crystal & case & functional & remark & free-surface segregation energy from a substitutional site in bulk NiSi (negative if bound) (antisite atom on the TaN fracture surface) [eV] \\
\hline
Ni substituting for Si at the coincidence interface of Pnma NiSi(010) with Ta-terminated WC-type TaN(0001) & one antisite atom per 1.42 nm², matched at 5:19 surface cells, rotated by 7.4°, TaN strained by 3.5% and -3% & r2SCAN & not checked against measurements; an idealized interface, with no sites tried inside the TaN; the host has moments that may be an artifact; the conductor would break within itself first & -1.02 \\